1. rhombohedral Zn2Mg2BeTe5 (R3m), uniaxial strain ε = -2.4% along [1-100]: PET-OMAD-S+D3(BJ) (machine-learned potential) E(ε) − E(0) 2.504 meV/atom, σ_uniaxial (tensile > 0) -1.227 GPa
2. Co2Si (Fm-3m), -2% biaxial strain in the (001) plane: PET-OMat-S (machine-learned potential) E(ε) − E(0) 9.118 meV/atom, mean in-plane normal stress in the tension-positive convention -6.036 GPa
3. hexagonal CdSe, uniaxial strain ε = -1.5% along [11-20]: WC E(ε) − E(0) 0.976 meV/atom, σ_uniaxial (tensile > 0) -0.609 GPa
4. trigonal InLiRbCsH6 (P3m1), +1.6% biaxial strain in (0001), no Poisson relaxation: PET-MAD-S 1.6 (machine-learned potential) E(ε) − E(0) 1.185 meV/atom, mean in-plane normal stress in the tension-positive convention 0.663 GPa
5. rhombohedral HfCdN2 (R-3m), (0001) biaxial strain, ε = +0.8%: LDA E(ε) − E(0) 2.002 meV/atom, mean in-plane normal stress in the tension-positive convention 3.619 GPa
6. tetragonal B2PAs (P-4m2), (100) biaxial strain, ε = +0.75%: optB86b-vdW E(ε) − E(0) 1.664 meV/atom, mean in-plane normal stress in the tension-positive convention 2.816 GPa
7. half-Heusler SnPdZr, (111) biaxial strain, ε = +1%: r²SCAN E(ε) − E(0) 3.164 meV/atom, mean in-plane normal stress in the tension-positive convention 2.347 GPa
8. Ti3Mo2Si2C7 (R3m), -0.75% biaxial strain in the (0001) plane: r²SCAN E(ε) − E(0) 1.494 meV/atom, mean in-plane normal stress in the tension-positive convention -2.453 GPa
9. SrPtTeO6 (P312), -3% biaxial strain in the (0001) plane: PBEsol E(ε) − E(0) 21.47 meV/atom, mean in-plane normal stress in the tension-positive convention -8.178 GPa
10. triclinic Pb3ZrSr4O12 (P-1), (010) biaxial strain, ε = -0.8%: PBEsol E(ε) − E(0) 1.261 meV/atom, mean in-plane normal stress in the tension-positive convention -1.773 GPa
11. orthorhombic Ru3CuNi2Pt2 (Fmmm), (001) biaxial strain, ε = +2%: PET-MAD-S 1.6 (machine-learned potential) E(ε) − E(0) 9.428 meV/atom, mean in-plane normal stress in the tension-positive convention 5.620 GPa
12. wurtzite InAs, uniaxial strain ε = -1.6% along [0001]: PBEsol E(ε) − E(0) 2.140 meV/atom, σ_uniaxial (tensile > 0) -1.497 GPa
13. monoclinic YSeO3F (P21/m), uniaxial strain ε = +0.75% along [100]: r²SCAN E(ε) − E(0) 0.422 meV/atom, σ_uniaxial (tensile > 0) 1.085 GPa
14. hexagonal LiO (P-62m), uniaxial strain ε = +2% along [1-100]: PBEsol E(ε) − E(0) 1.260 meV/atom, σ_uniaxial (tensile > 0) 3.030 GPa
15. orthorhombic HgSe (Pnma), (100) biaxial strain, ε = -1.5%: r2SCAN+D3(BJ) E(ε) − E(0) 2.445 meV/atom, mean in-plane normal stress in the tension-positive convention -0.936 GPa
16. cubic CaSiO3 perovskite, (110) biaxial strain, ε = +1.5%: PBEsol E(ε) − E(0) 6.642 meV/atom, mean in-plane normal stress in the tension-positive convention 7.587 GPa
17. tetragonal PdTa (P4/nmm), +3% biaxial strain in (001), no Poisson relaxation: EAM (force field) (remark: doubtful: it relaxed to a cell whose proportions differ from the given one's by over 8%) E(ε) − E(0) 31.45 meV/atom, mean in-plane normal stress in the tension-positive convention 9.304 GPa
18. fcc Cu, sheared by +5.4% between the [001] and [110] axes: rSCAN (remark: doubtful) E(ε) − E(0) 9.331 meV/atom
19. BN (F-43m), -0.5% biaxial strain in the (111) plane: PET-OMAD-S (machine-learned potential) E(ε) − E(0) 0.926 meV/atom, mean in-plane normal stress in the tension-positive convention -5.049 GPa
20. rhombohedral Mg2SeTe (R3m), -3.6% biaxial strain in (0001), no Poisson relaxation: PET-OMat-S (machine-learned potential) E(ε) − E(0) 23.30 meV/atom, mean in-plane normal stress in the tension-positive convention -3.635 GPa
21. monoclinic Y2H2SeS3 (Pm), uniaxial strain ε = +0.75% along [010]: optB88-vdW E(ε) − E(0) 0.275 meV/atom, σ_uniaxial (tensile > 0) 0.538 GPa
22. tetragonal In2LiSbTe2 (I-4m2), (110) biaxial strain, ε = -1.5%: TM E(ε) − E(0) 1.847 meV/atom, mean in-plane normal stress in the tension-positive convention -0.551 GPa
23. KTaO3 (Pm-3m), +1% uniaxial strain along [111]: rev-vdW-DF2 E(ε) − E(0) 1.353 meV/atom, σ_uniaxial (tensile > 0) 2.676 GPa
24. trigonal Zn4CdTe5 (P3m1), (0001) biaxial strain, ε = -2%: r2SCAN+rVV10 E(ε) − E(0) 7.564 meV/atom, mean in-plane normal stress in the tension-positive convention -2.122 GPa
25. monoclinic SnMgP2O8 (C2/m), (100) biaxial strain, ε = -0.5%: SevenNet-0 (machine-learned potential) E(ε) − E(0) 0.333 meV/atom, mean in-plane normal stress in the tension-positive convention -0.906 GPa
26. Ga4TeSeS2 (Cm), -1% biaxial strain in the (100) plane: r2SCAN+D3(BJ) E(ε) − E(0) 1.889 meV/atom, mean in-plane normal stress in the tension-positive convention -1.235 GPa
27. trigonal Mg3Sb2 (P-3m1), uniaxial strain ε = +0.5% along [0001]: LDA E(ε) − E(0) 0.144 meV/atom, σ_uniaxial (tensile > 0) 0.356 GPa
28. rhombohedral SrBaF2 (R-3m), +3% biaxial strain in (0001), no Poisson relaxation: PET-MAD-S 1.6 (machine-learned potential) E(ε) − E(0) 12.17 meV/atom, mean in-plane normal stress in the tension-positive convention 2.127 GPa
29. zinc-blende SiGe (F-43m), +3.6% biaxial strain in the (111) plane, other dimensions held: GFN1-xTB (tight binding) E(ε) − E(0) 29.75 meV/atom, mean in-plane normal stress in the tension-positive convention 5.053 GPa
30. fluorite CeO2, sheared by +1.5% between the [001] and [110] axes: PBEsol E(ε) − E(0) 0.542 meV/atom, shearing stress 0.904 GPa
31. monoclinic AlGa2B3N2P4 (Cm), (001) biaxial strain, ε = -0.75%: r²SCAN E(ε) − E(0) 1.382 meV/atom, mean in-plane normal stress in the tension-positive convention -2.264 GPa
32. L12 Fe3Pt (Pm-3m), -2.4% biaxial strain in the (110) plane: MACE-MPA-0 (machine-learned potential) E(ε) − E(0) 13.14 meV/atom, mean in-plane normal stress in the tension-positive convention -6.864 GPa